Task: estimate the rev-vdW-DF2//r2SCAN+rVV10 result for the reaction O-Zr(NMe2)(OH)2* + H2O → O-Zr(OH)3* + HNMe2 (co-reactant's ligand exchange; following O-H* + Zr(NMe2)4 → O-Zr(NMe2)3* + HNMe2 and then O-Zr(NMe2)3* + H2O → O-Zr(NMe2)2(OH)* + HNMe2 and then O-Zr(NMe2)2(OH)* + H2O → O-Zr(NMe2)(OH)2* + HNMe2; the grafted Zr is bonded to one O and one OH of the surface) on α-cristobalite SiO2(101) with a single-silanol density of 4.9 nm⁻² (computational cell spanning 1.63 nm^2) (remark: r2SCAN+rVV10 missed its lab check on barriers).
Answer: ΔE‡ relative to the adsorbed reactants 0.36 eV, ΔE‡ relative to separated reactants -0.46 eV, back-reaction barrier from the surface-bound products 1.03 eV and maximum rise in energy from any state to a later one on the full reaction and desorption profile 0.97 eV